C11H13BrN2O2S2 (P-1)
functional: r²SCAN+rVV10
electron effective mass m*: 3.80 m_0

Zr6AlSn (P-6m2)
functional: r²SCAN
bulk modulus B_0: 104 GPa

AlGa8Sc2 (P4/mmm)
functional: r²SCAN
optical dielectric constant (real part, 633 nm): -16
ε″(633 nm): 37

Sb2Si2Ti5 (Cmce)
functional: r²SCAN
DOS at the Fermi level: 0.63 per eV per atom

Rh8PdPt2 (C2/m)
functional: r²SCAN
E_f: 0.01 eV/atom

Ir3Mn2Ni3 (Pmmm)
functional: r²SCAN
mean atoms-in-molecules (AIM) charge on Mn: 0.89 e
mean atoms-in-molecules (AIM) charge on Ni: 0.05 e
mean atoms-in-molecules (AIM) charge on Ir: -0.65 e

Be2Cl8K2Sr (R-3m)
functional: r²SCAN
Be–Cl nearest-neighbor distance: 1.99 Å
K–Cl nearest-neighbor distance: 2.97 Å
Sr–Cl nearest-neighbor distance: 3.07 Å

N2SU2 (P-3m1)
functional: r²SCAN
C_abs/V of a small sphere in water (400–700 nm): 11 μm²/μm³
C_abs/V of a small sphere in water (700–1350 nm): 7.6 μm²/μm³

La6Mg23Te (Fm-3m)
functional: r²SCAN
C_abs/V of a small sphere in water (400–700 nm): 20 μm²/μm³
C_abs/V of a small sphere in water (700–1350 nm): 3.9 μm²/μm³

MnPd6Ag (P4/mmm)
functional: r²SCAN
ρλ product along the least favorable axis: 13.4 ×10⁻¹⁶ Ω m²

InIrSe3 (C2/m)
functional: r²SCAN+rVV10
Bader volume averaged over In sites: 17.8 Å³
Bader volume averaged over Ir sites: 17.4 Å³
Bader volume averaged over Se sites: 27.9 Å³

Ag2Cu9Y (R-3m)
functional: r²SCAN
Y-4d N(E_F) per eV per Y atom: 0.88
Cu-3d N(E_F) per eV per Cu atom: 0.13
Ag-4d N(E_F) per eV per Ag atom: 0.038